Computed values

Rb8K4AsP3 [Imm2]
functional: MACE-MPA-0 (machine-learned potential)
energy of mixing from Rb2KAs and Rb2KP in the P63/mmc structure: 0.434 meV/atom

Rb4K2AsP [C2/m]
functional: WC
remark: doubtful: it includes the strain energy of another functional's geometry
energy of mixing from Rb2KAs and Rb2KP in the P63/mmc structure: 0.748 meV/atom